Computed values

Within HSE06, Sr2CaSO4F4 (No. 51) is found to have a V/N of 14.0 A^3/atom.

A (10-13) slab of hafnium tungsten nitride HfW7N12 (No. 162) was studied in r2SCAN, where its surface energy per unit area equals 2.14 J m-2.

Within r2SCAN, the calcium magnesium zirconium nitride CaMg2Zr3N6 (No. 160) is found to have a V/N of 12.9 A^3/atom.

Within r2SCAN, the (001) surface of LiCaB9 (C2/m) is found to have a surface energy per unit area of 1.91 J m-2.

Within r2SCAN+rVV10, the ordered Mg0.75Cd0.25Se(1 1 0) surface (No. 215) is found to have a surface energy per unit area of 0.60 J m-2.

Within r2SCAN, the Mg6GeO8(1 3 0) surface (No. 63) is found to have a surface energy per unit area of 1.21 J m-2.

Within r2SCAN, the lead gadolinium oxide PbGd15O24 (No. 1) (remark: the magnetic order is undecided) is found to have a net magnetic moment μ of 0.00 Bohr magnetons per atom.

ScIrS3 (R-3) was studied in r2SCAN, where its crystal density equals 5.96 g/cm³, its formation energy ΔE_cp relative to the most competing phases equals 105 meV atom⁻¹ and its cohesive energy per atom equals 5.25 eV per atom.